Relaxed structures from a DFT study of these cases:
- an N vacancy with added H near the interface of Al2SiO5 on GaN(0001)
- an N vacancy near the interface of Al2SiO5 on GaN(0001)

They can include metastable forms and reference structures, such as a clean host or a free molecule. Learned potentials proposed many of the starting structures, and made any amorphous part.

A periodic cell (Al30Ga75H5N74O76Si15, charge -2), relaxed in HSE06:
275
Lattice="11.4785 0 0 -0.4415 11.47 0 0.5053 -0.5656 23.5528" pbc="T T T"
N 3.564 0.938 0.027
N 0.973 10.151 0.043
N 0.443 1.676 0.056
N 2.673 3.979 0.088
N 8.048 5.565 0.082
N 10.261 7.86 0.072
N 7.212 8.612 0.053
N 9.353 10.883 0.076
Ga 8.436 0.74 0.508
Ga 5.36 1.508 0.503
Ga 3.613 7.55 0.546
Ga 10.66 3.019 0.643
Ga 7.548 3.743 0.551
Ga 4.485 4.531 0.589
Ga 1.395 5.315 0.632
Ga 9.848 6.018 0.622
Ga 6.667 6.835 0.639
Ga 5.824 9.842 0.575
Ga 2.796 10.57 0.601
Ga 2.219 2.206 0.691
Ga 0.565 8.346 0.665
Ga 8.909 9.095 0.733
Ga -0.36 11.392 0.717
N 8.44 0.703 2.479
N 5.369 1.461 2.472
N 7.569 3.753 2.511
N 4.487 4.517 2.546
N 3.59 7.579 2.531
N 5.819 9.897 2.53
N 2.73 10.632 2.549
N 2.262 2.209 2.604
N 10.656 2.997 2.578
N 1.398 5.316 2.571
N 9.796 6.054 2.568
N 6.693 6.827 2.586
N 0.534 8.349 2.587
N 8.915 9.115 2.64
N -0.378 11.389 2.623
Ga 6.683 0.204 3.187
Ga 3.616 0.94 3.202
Ga 0.492 1.713 3.241
Ga 8.881 2.482 3.184
Ga 5.804 3.242 3.173
Ga 2.724 4.018 3.189
Ga 11.115 4.78 3.216
Ga 8.015 5.538 3.191
Ga 4.916 6.305 3.188
Ga 1.858 7.08 3.239
Ga 10.244 7.832 3.24
Ga 7.124 8.611 3.223
Ga 4.051 9.358 3.194
Ga 0.976 10.133 3.244
Ga 9.32 10.914 3.238
N 6.68 0.203 5.135
N 3.594 0.95 5.137
N 8.889 2.478 5.126
N 5.8 3.245 5.117
N 2.717 4.022 5.123
N 11.114 4.772 5.148
N 8.014 5.54 5.136
N 4.916 6.312 5.135
N 4.041 9.374 5.142
N 0.49 1.705 5.16
N 1.841 7.085 5.169
N 10.232 7.845 5.173
N 7.12 8.617 5.164
N 0.956 10.139 5.173
N 9.327 10.909 5.17
Ga 11.543 -0.071 5.846
Ga 8.442 0.707 5.816
Ga 5.341 1.473 5.813
Ga 2.262 2.237 5.776
Ga 10.658 2.985 5.8
Ga 7.563 3.747 5.779
Ga 4.481 4.524 5.78
Ga 1.402 5.291 5.792
Ga 9.788 6.048 5.779
Ga 6.679 6.821 5.781
Ga 3.612 7.595 5.813
Ga 0.524 8.362 5.832
Ga 8.891 9.12 5.811
Ga 5.791 9.894 5.82
Ga 2.72 10.646 5.847
N 5.312 1.486 7.738
N 2.215 2.277 7.678
N 10.66 2.988 7.728
N 7.568 3.747 7.714
N 4.475 4.528 7.72
N 1.401 5.305 7.723
N 9.798 6.045 7.706
N 6.678 6.823 7.72
N 3.614 7.593 7.748
N 11.536 -0.088 7.783
N 8.448 0.702 7.752
N 0.526 8.361 7.761
N 8.891 9.111 7.751
N 5.782 9.901 7.766
N 2.704 10.643 7.779
Ga 11.125 4.762 8.349
Ga 8.02 5.543 8.308
Ga 6.648 0.246 8.39
Ga 0.515 1.708 8.447
Ga 8.91 2.487 8.387
Ga 5.788 3.25 8.396
Ga 2.709 4.008 8.357
Ga 4.914 6.299 8.396
Ga 1.853 7.08 8.385
Ga 10.236 7.833 8.358
Ga 7.112 8.614 8.383
Ga 9.323 10.891 8.442
Ga 3.488 1.018 8.523
Ga 4.011 9.377 8.466
Ga 0.962 10.143 8.503
N 8.06 5.572 10.226
N 6.68 0.281 10.308
N 0.457 1.646 10.338
N 8.937 2.509 10.335
N 5.874 3.337 10.322
N 2.743 4.159 10.312
N 11.151 4.749 10.296
N 4.936 6.266 10.339
N 1.864 7.071 10.315
N 10.231 7.775 10.283
N 7.099 8.598 10.32
N 4.053 9.27 10.414
N 9.27 10.849 10.411
N 0.856 10.037 10.457
H 2.42 3.277 10.706
Ga 9.809 6.015 10.841
Ga 10.744 2.958 10.948
Ga 7.625 3.82 10.864
Ga 6.702 6.796 10.874
Ga 0.49 8.27 10.931
Ga 5.798 9.94 10.927
Ga 11.503 -0.074 10.998
Ga 8.438 0.733 10.974
Ga 3.082 1.153 10.952
Ga 4.521 4.511 11.03
Ga 1.386 5.346 10.954
Ga 8.878 9.026 10.996
Ga 5.419 1.571 11.121
Ga 3.629 7.491 11.101
Ga 2.74 10.367 11.396
H 9.019 8.643 12.483
O 2.334 2.118 12.572
O 6.056 10.423 12.633
O 7.729 3.882 12.717
O 9.84 5.721 12.705
O 6.859 6.409 12.662
O 3.575 6.925 12.849
O 0.915 8.157 12.753
O 11.19 0.335 12.892
O 8.508 1.117 12.862
O 11.128 3.147 12.869
O 4.199 4.142 12.871
O 1.177 5.442 12.857
O 5.744 1.946 12.992
O 3.357 9.748 13.1
Al 0.761 1.783 13.352
Al 3.979 2.15 13.436
Al 7.359 2.337 13.502
Al 11.145 4.806 13.479
Al 8.246 5.484 13.494
Al 2.162 6.62 13.772
Al 9.648 0.176 13.876
O 8.204 10.114 14.023
Si 6.512 10.097 14.099
Si 0.566 8.797 14.188
O 3.626 0.689 14.347
Al 6.341 7.021 14.253
Si 4.274 4.708 14.398
Si 2.935 10.595 14.373
O 1.324 10.189 14.501
O 8.121 7.029 14.616
O 6.005 8.649 14.583
O 10.519 8.798 14.559
O 5.538 5.574 14.823
Al 8.834 8.623 14.842
O 8.794 4.527 14.88
O 0.937 1.75 15.05
O 4.083 3.17 15.056
O 2.953 5.452 15.088
O 1.215 7.528 15.075
O 6.559 -0.322 15.228
O 7.448 2.332 15.198
O 11.216 5.267 15.27
O 9.924 0.664 15.498
O 3.585 10.254 15.906
Si 9.797 4.779 16.035
Al 0.125 6.785 16.404
O 8.577 9.182 16.429
Al 1.075 0.859 16.455
Si 6.771 2.412 16.598
Al 5.62 -0.388 16.652
Al 3.712 2.414 16.676
O 5.375 1.524 16.789
O 10.112 3.388 16.865
Al 2.758 5.038 16.927
O 0.79 10.64 16.928
Al 9.51 1.319 16.986
O 1.737 3.543 17.001
O 9.716 6.128 16.972
O 2.735 1.016 17.164
O 6.643 3.866 17.228
O 1.476 6.204 17.408
O 11.198 8.179 17.389
Al 2.665 10.682 17.392
O 7.824 1.583 17.602
Al 11.7 3.25 17.727
O 4.033 3.896 17.678
O 3.897 6.629 17.692
O 6.711 6.778 17.763
Si 8.147 9.682 17.842
O 6.538 10.123 17.807
O 11.321 1.4 17.862
Si 0.419 9.449 17.977
O 9.394 -0.312 18.224
Al 8.441 6.74 18.22
O 2.047 9.08 18.199
O 4.217 10.861 18.242
Al 2.417 7.339 18.437
Si 5.312 6.903 18.532
Al 5.564 4.086 18.571
O 8.46 8.435 18.838
Al 10.774 0.156 19.23
O 11.31 4.103 19.193
Al 5.43 10.07 19.23
O 11.26 10.197 19.224
O 8.83 5.324 19.28
O 4.957 8.311 19.284
Al 7.534 1.739 19.427
O 9.154 2.565 19.509
O 5.357 5.579 19.546
O 6.181 2.824 19.64
Si 9.756 4.108 19.683
O 7.094 0.091 20.004
O 2.056 6.972 20.041
O 10.682 0.914 20.886
O 5.332 10.026 21.086
O 1.735 -0.359 21.313
O 1.406 2.58 21.315
O 10.112 3.845 21.313
O 2.303 4.74 21.312
O 9.375 7.306 21.32
O 7.641 2.002 21.358
O 4.586 2.638 21.412
O 6.331 7.494 21.354
O 2.904 9.048 21.37
O 8.014 9.841 21.361
Al 9.423 2.163 21.524
Si 6.217 2.951 21.523
O 6.67 4.492 21.503
Al 5.637 5.88 21.517
O 0.289 6.053 21.482
Si 2.384 6.372 21.493
O 4.024 6.687 21.501
Al 4.585 8.441 21.539
O 0.212 8.664 21.466
Si 6.737 10.795 21.497
Al 0.448 4.25 21.581
Al 7.908 8.129 21.712
Al 0.815 1.004 21.759
Al 3.03 3.225 21.802
Si 1.501 9.604 21.828
Si 10.859 7.332 21.876
H 4.018 0.372 22.562
H 8.513 5.014 22.617
H 9.854 10.238 22.613
N 7.156 -0.332 23.258
N 9.444 1.943 23.421
N 6.288 2.705 23.417
N 2.293 6.541 23.368
N 11.671 4.188 23.515
N 5.448 5.73 23.53
N 4.607 8.751 23.496

A periodic cell (Al30Ga75H5N74O76Si15, charge +1, net moment 1 μB), relaxed in HSE06:
275
Lattice="11.4785 0 0 -0.4415 11.47 0 0.5053 -0.5656 23.5528" pbc="T T T"
N 3.589 0.932 0.039
N 0.997 10.147 0.048
N 0.468 1.669 0.057
N 2.695 3.969 0.096
N 8.07 5.562 0.083
N 10.28 7.856 0.074
N 7.234 8.613 0.068
N 9.38 10.88 0.087
Ga 8.462 0.736 0.503
Ga 5.384 1.505 0.501
Ga 7.569 3.743 0.546
Ga 3.638 7.545 0.549
Ga 10.684 3.009 0.64
Ga 4.506 4.526 0.584
Ga 1.417 5.304 0.631
Ga 9.871 6.014 0.612
Ga 6.692 6.832 0.637
Ga 5.847 9.843 0.577
Ga 2.817 10.565 0.599
Ga 2.243 2.198 0.689
Ga 0.584 8.343 0.66
Ga 8.936 9.09 0.73
Ga -0.331 11.387 0.717
N 8.469 0.698 2.485
N 5.397 1.455 2.486
N 7.597 3.749 2.514
N 3.62 7.576 2.545
N 5.846 9.89 2.544
N 2.294 2.201 2.615
N 10.689 2.989 2.587
N 4.512 4.511 2.556
N 1.429 5.308 2.582
N 9.825 6.047 2.57
N 6.722 6.819 2.594
N 0.566 8.344 2.595
N 8.946 9.107 2.646
N 2.76 10.627 2.564
N -0.342 11.385 2.636
Ga 6.714 0.196 3.172
Ga 3.645 0.934 3.193
Ga 0.527 1.712 3.233
Ga 8.91 2.479 3.164
Ga 5.833 3.239 3.156
Ga 2.752 4.01 3.182
Ga 11.145 4.776 3.203
Ga 8.047 5.532 3.175
Ga 4.944 6.3 3.176
Ga 1.89 7.073 3.232
Ga 10.277 7.823 3.221
Ga 7.155 8.603 3.208
Ga 4.08 9.352 3.188
Ga 1.01 10.126 3.238
Ga 9.351 10.907 3.213
N 6.716 0.189 5.142
N 8.925 2.475 5.122
N 5.833 3.24 5.12
N 2.747 4.006 5.142
N 8.051 5.53 5.136
N 4.944 6.308 5.141
N 3.63 0.943 5.16
N 0.536 1.709 5.179
N 11.15 4.771 5.15
N 1.884 7.076 5.181
N 10.275 7.835 5.168
N 7.157 8.604 5.166
N 4.072 9.371 5.164
N 1.002 10.135 5.196
N 9.364 10.901 5.158
Ga 11.571 -0.074 5.796
Ga 8.485 0.702 5.771
Ga 5.389 1.469 5.764
Ga 2.307 2.23 5.773
Ga 10.688 2.991 5.765
Ga 7.598 3.743 5.752
Ga 4.512 4.523 5.758
Ga 1.437 5.286 5.779
Ga 9.821 6.042 5.758
Ga 6.713 6.803 5.753
Ga 3.65 7.59 5.814
Ga 0.561 8.346 5.805
Ga 8.935 9.107 5.769
Ga 5.83 9.872 5.8
Ga 2.765 10.64 5.838
N 8.494 0.7 7.723
N 5.373 1.473 7.727
N 2.287 2.244 7.744
N 10.698 2.99 7.719
N 7.599 3.73 7.71
N 4.507 4.523 7.713
N 1.443 5.298 7.73
N 9.836 6.037 7.703
N 6.713 6.79 7.707
N 8.95 9.097 7.724
N 11.556 -0.078 7.757
N 3.659 7.606 7.776
N 0.576 8.36 7.758
N 5.832 9.866 7.775
N 2.755 10.661 7.855
Ga 6.719 0.21 8.309
Ga 8.944 2.483 8.348
Ga 11.164 4.768 8.335
Ga 8.061 5.524 8.286
Ga 10.286 7.816 8.333
Ga 7.189 8.56 8.312
Ga 3.618 1.004 8.406
Ga 0.518 1.707 8.353
Ga 5.821 3.261 8.353
Ga 2.756 4.034 8.372
Ga 4.952 6.288 8.389
Ga 1.899 7.072 8.381
Ga 0.963 10.145 8.399
Ga 9.343 10.877 8.382
Ga 4.071 9.365 8.508
N 6.715 0.221 10.242
N 8.089 5.506 10.213
N 0.545 1.679 10.321
N 8.984 2.491 10.314
N 5.808 3.221 10.303
N 2.752 4.01 10.341
N 11.193 4.75 10.288
N 4.967 6.223 10.344
N 1.925 7.056 10.318
N 10.336 7.771 10.271
N 7.265 8.493 10.269
N 0.813 10.137 10.391
N 9.281 10.862 10.361
N 4.214 9.262 10.491
H 1.732 10.431 10.717
Ga 2.368 2.17 10.789
Ga 7.603 3.761 10.837
Ga 9.839 6.006 10.832
Ga 6.068 9.833 10.761
Ga 8.443 0.745 10.926
Ga 5.309 1.421 10.9
Ga 6.743 6.725 10.866
Ga 0.587 8.279 10.937
Ga 11.423 -0.031 11.015
Ga 10.743 3.008 10.954
Ga 4.506 4.48 11.049
Ga 1.448 5.298 10.96
Ga 9 9 10.971
Ga 3.672 7.469 11.119
Ga 3.913 10.531 11.971
H 9.126 8.732 12.471
O 5.823 10.344 12.56
O 2.258 1.996 12.653
O 7.582 3.807 12.683
O 9.791 5.645 12.679
O 6.84 6.358 12.65
O 0.927 8.239 12.739
O 8.311 1.063 12.8
O 5.463 1.8 12.774
O 11.055 0.362 12.869
O 11.14 3.138 12.86
O 4.131 4.08 12.905
O 1.159 5.461 12.85
O 3.561 6.907 12.855
Al 7.104 2.26 13.399
O 3.412 9.663 13.449
Al 0.638 1.735 13.47
Al 11.132 4.811 13.485
Al 8.197 5.404 13.487
Al 3.854 2.138 13.579
Al 2.151 6.618 13.802
Al 9.464 0.169 13.854
O 8.028 10.087 13.92
Si 6.353 10.047 14.085
Si 0.487 8.797 14.186
Al 6.314 6.96 14.251
O 3.529 0.652 14.424
Si 4.23 4.684 14.431
O 5.915 8.581 14.521
O 10.422 8.842 14.46
O 8.088 7.001 14.598
O 1.229 10.186 14.563
Si 2.825 10.576 14.615
O 5.527 5.511 14.808
Al 8.752 8.619 14.804
O 8.76 4.457 14.86
O 1.116 7.507 15.047
O 0.867 1.687 15.139
O 7.083 2.351 15.075
O 4.003 3.156 15.113
O 2.935 5.471 15.109
O 6.338 -0.365 15.171
O 11.187 5.234 15.258
O 9.715 0.751 15.425
Si 9.76 4.751 16.017
O 3.48 10.265 16.099
O 8.501 9.291 16.338
Al 11.552 6.763 16.434
Al 1.067 0.849 16.576
Si 6.66 2.434 16.575
Al 5.56 -0.357 16.731
O 5.282 1.537 16.85
Al 3.606 2.468 16.811
O 10.103 3.366 16.838
O 9.688 6.115 16.937
Al 9.476 1.35 16.983
O 1.77 3.533 17.004
Al 2.766 5.088 16.985
O 0.772 10.639 17.009
O 6.6 3.892 17.202
O 2.687 1.036 17.312
O 1.447 6.222 17.426
O 11.15 8.193 17.354
O 7.766 1.612 17.523
Al 2.619 10.708 17.609
Al 11.695 3.254 17.708
O 4.02 3.951 17.74
O 3.867 6.653 17.718
O 6.683 6.782 17.734
Si 8.102 9.722 17.786
O 6.486 10.166 17.775
O 11.288 1.402 17.861
Si 0.353 9.434 18.025
O 9.35 -0.271 18.179
Al 8.409 6.737 18.212
O 1.975 9.082 18.316
O 4.197 10.906 18.366
Si 5.304 6.926 18.541
Al 2.388 7.349 18.488
Al 5.583 4.119 18.593
O 8.435 8.46 18.748
O 11.295 4.121 19.149
Al 10.706 0.158 19.247
O 11.145 10.17 19.249
O 8.815 5.32 19.259
O 4.975 8.334 19.292
Al 5.447 10.093 19.274
Al 7.528 1.74 19.396
O 9.15 2.555 19.449
O 6.191 2.836 19.634
O 5.374 5.609 19.559
Si 9.747 4.101 19.661
O 7.119 0.082 19.992
O 2.06 6.953 20.083
O 10.671 0.916 20.894
O 5.362 10.036 21.121
O 1.731 -0.373 21.295
O 7.653 1.995 21.345
O 1.412 2.575 21.313
O 10.116 3.823 21.286
O 2.32 4.731 21.336
O 9.387 7.322 21.31
O 4.605 2.624 21.419
O 6.351 7.506 21.367
O 2.935 9.059 21.379
O 8.046 9.851 21.364
Al 9.427 2.155 21.535
Si 6.231 2.947 21.521
O 6.682 4.489 21.506
Al 5.664 5.888 21.524
O 0.267 6.024 21.487
Si 2.422 6.357 21.523
O 4.051 6.691 21.521
O 0.244 8.643 21.469
Si 6.77 10.805 21.506
Al 0.455 4.24 21.592
Al 4.61 8.448 21.557
Al 7.927 8.14 21.728
Al 0.822 0.995 21.752
Al 3.045 3.209 21.804
Si 1.522 9.597 21.826
Si 10.871 7.321 21.87
H 4.046 0.365 22.573
H 8.533 5.013 22.618
H 9.886 10.234 22.623
N 7.186 -0.332 23.272
N 9.463 1.941 23.43
N 6.311 2.7 23.423
N 2.314 6.531 23.384
N 11.688 4.177 23.524
N 5.472 5.726 23.545
N 4.63 8.748 23.516

A periodic cell (Al30Ga75H4N75O76Si15), relaxed in r2SCAN:
275
Lattice="11.4785 0 0 -0.4415 11.47 0 0.5053 -0.5656 23.5528" pbc="T T T"
N 3.573 0.942 0.032
N 7.219 8.607 0.048
N 0.978 10.152 0.048
N 0.452 1.684 0.087
N 2.677 3.99 0.085
N 8.048 5.562 0.086
N 10.266 7.85 0.083
N 9.359 10.878 0.079
Ga 8.447 0.732 0.526
Ga 5.37 1.504 0.51
Ga 3.601 7.549 0.54
Ga 7.555 3.748 0.582
Ga 4.479 4.544 0.609
Ga 1.396 5.328 0.633
Ga 9.852 6.014 0.638
Ga 6.67 6.837 0.644
Ga 5.83 9.833 0.569
Ga 2.801 10.571 0.598
Ga 2.232 2.215 0.7
Ga 10.666 3.026 0.666
Ga 0.574 8.339 0.666
Ga 8.916 9.088 0.74
Ga -0.354 11.389 0.726
N 8.46 0.701 2.497
N 5.393 1.46 2.478
N 7.585 3.755 2.534
N 3.602 7.568 2.526
N 5.842 9.894 2.522
N 2.281 2.214 2.616
N 10.669 3.001 2.596
N 4.504 4.519 2.559
N 1.407 5.319 2.577
N 9.809 6.051 2.585
N 6.707 6.824 2.593
N 0.547 8.342 2.59
N 2.747 10.628 2.551
N -0.367 11.39 2.629
N 8.934 9.112 2.65
Ga 6.706 0.195 3.185
Ga 3.636 0.94 3.191
Ga 0.504 1.714 3.239
Ga 8.9 2.482 3.203
Ga 5.821 3.243 3.181
Ga 2.737 4.03 3.189
Ga 11.131 4.781 3.236
Ga 8.031 5.541 3.209
Ga 4.933 6.309 3.199
Ga 7.144 8.608 3.228
Ga 4.078 9.344 3.166
Ga 0.981 10.126 3.228
Ga 1.872 7.081 3.25
Ga 10.263 7.829 3.253
Ga 9.34 10.908 3.251
N 6.718 0.19 5.143
N 3.627 0.947 5.138
N 5.831 3.244 5.133
N 2.743 4.041 5.126
N 4.094 9.344 5.109
N 0.51 1.708 5.163
N 8.92 2.477 5.153
N 11.139 4.768 5.174
N 8.04 5.539 5.16
N 4.946 6.311 5.153
N 1.866 7.088 5.19
N 10.259 7.839 5.194
N 7.152 8.612 5.175
N 0.962 10.131 5.156
N 9.36 10.906 5.19
Ga 2.277 2.257 5.727
Ga 2.749 10.589 5.739
Ga 8.479 0.703 5.825
Ga 5.394 1.465 5.777
Ga 10.69 2.983 5.829
Ga 7.597 3.75 5.794
Ga 4.508 4.526 5.784
Ga 1.423 5.298 5.813
Ga 9.816 6.044 5.801
Ga 6.709 6.821 5.798
Ga 3.639 7.591 5.823
Ga 8.919 9.115 5.821
Ga 5.822 9.879 5.823
Ga 11.578 -0.067 5.851
Ga 0.548 8.365 5.855
N 2.267 2.294 7.635
N 2.762 10.548 7.641
N 5.378 1.464 7.742
N 7.609 3.741 7.742
N 4.519 4.528 7.735
N 9.833 6.037 7.737
N 6.715 6.825 7.749
N 11.58 -0.065 7.803
N 8.49 0.7 7.772
N 10.714 2.971 7.777
N 1.426 5.303 7.757
N 3.646 7.595 7.773
N 0.561 8.384 7.795
N 8.923 9.112 7.769
N 5.825 9.885 7.786
Ga 3.562 0.924 8.124
Ga 8.056 5.547 8.334
Ga 6.715 0.208 8.402
Ga 8.953 2.481 8.409
Ga 5.83 3.249 8.383
Ga 2.747 4.012 8.361
Ga 11.151 4.755 8.393
Ga 4.945 6.31 8.4
Ga 1.877 7.085 8.406
Ga 10.271 7.834 8.367
Ga 7.157 8.609 8.417
Ga 9.372 10.886 8.437
Ga 0.594 1.697 8.477
Ga 4.05 9.378 8.47
Ga 1.034 10.202 8.517
O 2.65 0.633 9.646
N 6.766 0.228 10.335
N 5.866 3.289 10.325
N 2.751 3.959 10.32
N 8.076 5.574 10.263
N 1.884 7.039 10.349
N 10.256 7.79 10.29
N 8.943 2.498 10.376
N 11.16 4.742 10.364
N 4.923 6.311 10.357
N 7.131 8.604 10.38
N 9.328 10.856 10.41
N 0.47 1.72 10.468
N 4.006 9.436 10.475
N 0.915 10.087 10.486
Ga 2.372 2.115 10.924
Ga 7.625 3.826 10.881
Ga 4.501 4.519 10.933
Ga 9.836 6.04 10.894
Ga 6.707 6.794 10.905
Ga 0.529 8.299 10.928
Ga 8.509 0.709 10.999
Ga 1.455 5.253 10.95
Ga 8.935 9.031 11.024
Ga 5.819 9.925 10.991
Ga 11.519 -0.094 11.052
Ga 5.615 1.519 11.137
Ga 10.686 2.994 11.059
Ga 3.607 7.592 11.101
Ga 2.713 10.844 11.159
N 3.899 1.142 11.655
H 9.199 8.785 12.535
O 7.781 3.873 12.73
O 6.825 6.398 12.694
O 0.592 7.992 12.737
O 4.241 4.12 12.809
O 9.838 5.715 12.765
O 5.948 10.317 12.751
O 11.129 0.312 12.938
O 8.499 1.015 12.902
O 2.151 2.385 12.933
O 1.243 5.35 12.874
O 3.59 7.116 12.889
O 5.832 1.964 13.016
O 2.169 10.71 12.974
O 11.023 3.083 13.056
Al 3.991 2.208 13.161
Al 0.666 1.709 13.509
Al 7.443 2.328 13.518
Al 11.168 4.795 13.515
Al 8.223 5.478 13.547
Al 2.282 6.473 13.785
Al 9.61 0.088 13.954
Si 0.319 8.355 14.239
Si 6.457 9.999 14.212
O 8.203 9.969 14.169
Al 6.238 6.965 14.284
Si 4.362 4.521 14.375
Si 1.765 10.816 14.485
O 7.967 6.963 14.721
O 5.897 8.581 14.723
O 0.449 9.863 14.695
O 5.586 5.414 14.843
O 1.486 0.847 14.924
O 4.116 2.953 14.949
O 8.713 4.544 14.959
O 3.057 5.311 15.041
O 1.365 7.354 15.049
O 10.47 7.789 14.973
Al 8.814 8.438 15.027
O 7.566 2.321 15.214
O 6.582 -0.354 15.31
O 11.205 5.125 15.309
O 10.017 0.744 15.505
O 2.95 10.495 15.526
Si 9.765 4.728 16.079
Al 11.524 6.738 16.346
O 8.874 9.211 16.544
Si 6.917 2.526 16.606
Al 1.311 1.115 16.719
Al 3.878 2.393 16.666
O 5.524 1.653 16.803
O 1.451 2.933 16.756
Al 6.24 -0.098 16.943
O 10.013 3.331 16.926
Al 3.027 5.306 16.855
O 9.745 6.085 17.039
Al 9.591 1.211 17.087
O 0.822 10.826 17.101
O 3.006 1.04 17.316
O 6.777 3.955 17.267
O 1.471 5.963 17.316
Al 2.847 10.71 17.259
O 4.023 3.958 17.535
O 7.795 1.429 17.582
O 3.845 6.751 17.608
O 0.209 8.066 17.578
Al 11.591 3.216 17.787
O 6.695 6.814 17.752
O 6.761 10.077 17.907
O 11.277 1.387 18.024
Si 8.348 9.616 17.967
O 4.47 10.811 18.006
Si 0.599 9.552 18.06
O 2.248 9.22 18.224
O 9.478 -0.341 18.319
Al 8.416 6.662 18.264
Al 2.13 7.373 18.318
Si 5.273 6.939 18.5
Al 5.589 4.109 18.557
O 8.577 8.325 18.906
O 11.283 4.147 19.209
Al 5.492 10.013 19.223
Al 10.845 0.119 19.342
O 8.748 5.271 19.326
O 4.975 8.319 19.285
O 11.273 10.114 19.307
Al 7.519 1.753 19.477
O 9.136 2.55 19.48
O 5.273 5.59 19.472
O 6.132 2.791 19.563
Si 9.722 4.088 19.713
O 7.098 0.104 20.017
O 2.036 6.963 19.954
O 10.671 0.903 20.963
O 5.323 10.027 21.071
O 1.725 -0.352 21.318
O 1.401 2.578 21.314
O 10.101 3.822 21.328
O 2.311 4.736 21.274
O 9.373 7.248 21.338
O 6.327 7.482 21.34
O 8.004 9.812 21.323
O 7.63 2.046 21.36
O 4.584 2.589 21.419
O 6.608 4.49 21.45
Si 2.351 6.378 21.429
O 2.881 9.036 21.351
Al 5.603 5.892 21.54
O 0.315 6.056 21.474
O 3.998 6.695 21.462
Al 4.562 8.444 21.526
O 0.199 8.659 21.484
Si 6.737 10.779 21.501
Al 9.417 2.148 21.582
Si 6.192 2.948 21.587
Al 0.451 4.243 21.583
Al 7.912 8.099 21.708
Al 0.824 1.011 21.803
Al 3.033 3.224 21.798
Si 1.49 9.606 21.833
Si 10.858 7.32 21.888
H 4.03 0.383 22.564
H 8.529 5.017 22.619
H 9.865 10.235 22.614
N 7.167 -0.333 23.252
N 6.288 2.717 23.439
N 2.292 6.54 23.35
N 9.44 1.942 23.457
N 11.672 4.187 23.515
N 5.446 5.735 23.527
N 4.609 8.751 23.484
